DFT results

Calculations on the (100) La₄Pd₂Ag₅ surface [P2/m, no. 10] (22.1 Å thick layer) with PBEsol yield a density of states within about 0.2 eV of the Fermi energy of 0.721 states/eV per atom.
With r2SCAN, we obtain for the (100) europium dicarbide surface [I4/mmm, no. 139] (3.8 Å thick layer) a density of states within about 0.2 eV of the Fermi energy of 2.705 states/eV per atom, a spin polarisation near the Fermi level of 99.92 % and a max. atomic spin moment m_s of 6.758 Bohr magnetons.
With vdW-DF-cx, we obtain for a (001) film of CrP4 (about 11 Å thick, with Sb for the outermost P) a density of states within about 0.2 eV of the Fermi energy of 0.484 states/eV per atom.
With HISS, we obtain for Tm₂Ni₂Al [Immm, no. 71] a density of states within about 0.2 eV of the Fermi energy of 0.424 states/eV per atom, a spin polarisation near the Fermi level of 1.98 % and a max. atomic spin moment m_s of 2.008 Bohr magnetons.